Computed values

According to hybrid DFT (HSE06), NiCaSi2O6 clinopyroxene has a computed band gap of 5.98 eV. At the DFT (r2SCAN) level, a (112)-oriented Fe6SiB2 surface in Immm, #71 shows a surface energy of 2.31 J/m². At the r²SCAN+rVV10, with independent particles level, SrN2 in I4/mmm shows a film's extinction coefficient k at 365 nm of 0.62 and a film's refractive index n at 365 nm of 0.76. At the HSE06, without spin-orbit coupling level, dysprosium aluminum sulfide (Dy9Al5S21) in R3, #146 (remark: 4f levels left out) shows a computed band gap in the photodiode of 3.31 eV. According to phonons at Γ and the response to a field (r²SCAN+U), Cu2Zn3As4O16 in P1, #1 has a static permittivity, as AMSET was given it of 9.7 and a polar phonon's effective energy of 40 meV. According to r²SCAN+rVV10 with independent particles and HSE06's gap, where absorption reaches 1 per μm, Cu3TaTeSe2S in Cm (remark: by direct transitions alone, 0.63 eV above the indirect gap) has a photon energy at which absorption reaches 1 per μm of 2.77 eV. According to ensemble Monte Carlo (on r²SCAN's valleys corrected by HSE06), Ag2GeSeS2 in Cc, #9 (bands: hse06, direction: fastest, kelvin: 300, field: 100, length: 50) has a maximum drift velocity of electrons of 1.55 10⁷ cm/s, a field at which electrons reach 90% of their maximum velocity of 21 kV/cm, a field at the electrons' peak velocity of 31 kV/cm, a fall of the electrons' velocity between the field of its maximum and twice that field of 28 %, a drift velocity of electrons at 100 kV/cm of 0.73 10⁷ cm/s and a mean energy of electrons at 100 kV/cm of 0.555 eV. According to r²SCAN+rVV10, barium cadmium fluoride (BaCdF4) in I4_1/amd, #141 has a volume of 15.9 Å³ per atom. At the DFT (r2SCAN) level, Ag2ZnGeSeS3 in Cm shows a magnetic moment of 0.00 μB per atom. At the r²SCAN+U level, LiMo2O4 in Imma shows a lowest optical vibration at Γ of 99 cm⁻¹. At the r²SCAN+D4 level, TiW5 in Cmmm shows a ratio of the second-greatest to the greatest of the three principal plasma energies of 0.94 and a share of sunlight that a flat surface absorbs of 37 %. At the an optimally tuned hybrid (PBE-based, with a spin-orbit correction) level, zinc indium tin oxide (ZnIn2SnO6) in R3, #146 shows a computed excess of the least direct gap over the band gap, by the optimally tuned hybrid of 0.03 eV. According to DFT (r2SCAN), Ho2Pt8B in Amm2 (remark: 4f moments left out) has a magnetic moment of 0.00 μB per atom. At the hybrid DFT (HSE06) level, Cs2NaCrCl6 in Fm-3m shows a volume of 28.1 Å³ per atom. At the hybrid DFT (HSE06) level, silver indium gallium selenide (Ag3InGa2Se6) in I-4, #82 shows a computed band gap of 1.23 eV. At the hybrid DFT (HSE06) level, WOI2Br in C2/m, #12 (remark: the magnetic order is undecided) shows a magnetic moment of 0.00 μB per atom.